Compound	Space group	Method	Electron mass (at 9° from [1−1−1]) [m_e]	Electron mass (at 5° from [01−1]) [m_e]	Electron mass (at 3° from a) [m_e]
Ti$_2$S$_3$O$_{12}$	P$\bar{1}$	r2SCAN+U	7.4	13	37